DFT results

Task: estimate the MS2 result for a neutral Nb-on-Ta antisite defect in Ru6NbTa (P4/mmm) (32 atoms per supercell).
Answer: density of states within about 0.4 eV of the Fermi level 1.034 states/eV per atom

Task: estimate the r2SCAN+SOC result for a neutral Ag-on-Cu antisite in AgCuIn4 (I422) (24-atom cell).
Answer: density of states within about 0.4 eV of the Fermi level 0.351 states/eV per atom

Task: estimate the PBEsol result for CSi7 (P1) (-0.75% biaxial strain in the (001) plane, indexed on the ordered cell).
Answer: density of states within about 0.4 eV of the Fermi level 0.092 states/eV per atom

Task: estimate the PBE result for CoVSi (Pnma).
Answer: density of states within about 0.4 eV of the Fermi level 0.789 states/eV per atom

Q: What does PBEsol give for Al2Ga4N3As3 (P3m1)?
A: The density of states within about 0.4 eV of the Fermi level is 0.093 states/eV per atom.

Task: estimate the r2SCAN+rVV10 result for Si substituting for P in B3N2P (P3m1) (1 in 4).
Answer: density of states within about 0.4 eV of the Fermi level 0.057 states/eV per atom

Q: What does LDA give for ZrHfCN (P3m1)?
A: The density of states within about 0.4 eV of the Fermi level is 0.325 states/eV per atom.

Q: What does r2SCAN give for In4AgNi3Co3Pd (Pm)?
A: The density of states within about 0.4 eV of the Fermi level is 0.631 states/eV per atom, the spin polarisation near the Fermi level is -32.50 % and the largest spin moment on one atom is 1.984 μB.